Calculated properties

Calculations on ReU₃O₁₂ (Im-3m) with r2SCAN meta-GGA (remark: doubtful: the run may have ended in a false, metastable or unconverged electronic or spin state) yield an electron spin polarization in an energy window around EF of 28.46 % and a highest spin moment of any atom of 0.363 μ_B.

With PBE0, we obtain for cesium hexafluorobromate (R-3m) a calculated bandgap of 6.0 eV.

Calculations on In₂ScKBr₆ (R3) with r2SCAN meta-GGA yield a mh* (harmonic average over directions) of 2.536 m0.

Calculations on La3YSc2O6 (C2/m) (-1% uniaxial strain along [001]) with r2SCAN meta-GGA yield a DOS within ~0.4 eV of EF of 0.324 states/eV per atom, an E_strained − E_unstrained of 0.906 meV atom⁻¹ and a uniaxial normal stress (compression negative) of -1.408 GPa.

With r2SCAN meta-GGA, we obtain for PtSnO₄ (Cmmm) a maximum first-shell Pt–neighbour separation r_max of 2.017 Å.

Calculations on Ga₇InSe₅S₃ (P3m1) (-3% (0001) biaxial strain) with HSE06+D3 yield a lattice constant a of 3.617 Å, a length of lattice vector c of 33.03 Å, a ρ of 4.854 g/cm3, a mean nearest-neighbour distance of 2.403 Å, a minimum distance from Ga to its nearest neighbors of 2.339 Å and a maximum first-shell Ga–neighbour separation r_max of 2.616 Å.

Calculations on Al₇PN₂Sb₄ (R3m) with HSE06 hybrid DFT yield a DOS within ~0.4 eV of EF of 0.070 states/eV per atom.

With r2SCAN meta-GGA, we obtain for Co₃AlRu₃ (R3m) (-2.4% strain applied along the [0001] axis) (remark: not the ground state; doubtful) a cell volume per atom of 13 Å^3/atom.

With r²SCAN+D3(BJ), we obtain for Ag2HgSnS2Se2 (C2) a strong optical absorption onset E_onset at 10 μm⁻¹ of 1.564 eV, a reflectivity R(λ = 589 nm) of 25.99 %, a RI at 589 nm of 2.803, an imaginary part of the refractive index at 589 nm of 0.829, a RI at 193 nm of 2.103 and an imaginary part of the refractive index at 193 nm of 1.616.

Calculations on WNb (I4₁/amd) with r2SCAN meta-GGA yield a DOS within ~0.4 eV of EF of 0.703 states/eV per atom.

Calculations on α-cesium lead bromide (-3% strain applied along the [001] axis) with r2SCAN meta-GGA yield an electron effective mass m* of 0.22 m0.

Calculations on HfZnO₃ (R-3) with DFT (PBEsol) yield an electron effective mass m* of 0.39 m0.